First-principles data

Formula	Space group	Theory	Result
CdMnCr<sub>4</sub>Se<sub>8</sub>	F-43m, cubic	r²SCAN	formation energy from the elements -0.87 eV atom⁻¹
Ba3Pd2PaO9	P-3m1	r²SCAN	total magnetic moment per atom 0.00 μB per atom